{"formula": "NbMn3Ga2C2", "sg": "P3m1, trigonal", "case": "spins ferromagnetic", "xc": "DFT (r2SCAN)", "DOS near EF (about ±0.4 eV) [states/eV per atom]": 0.429, "spin polarization near EF [%]": -20.05, "maximum local spin moment [μB]": 2.508}